First-principles data

Task: estimate the HSE06 result for a (0 1 0)-oriented surface of FeNi6Pd2 (C2/m) (5.3 Å thick film) (remark: doubtful: it includes the strain energy of another functional's geometry).
Answer: specific surface energy 1.58 J/m^2

Q: What does HSE03 give for a (1 0 0)-oriented surface of CaPt3Si (I4mm) (8.0 Å thick film)?
A: The specific surface energy is 1.42 J/m^2.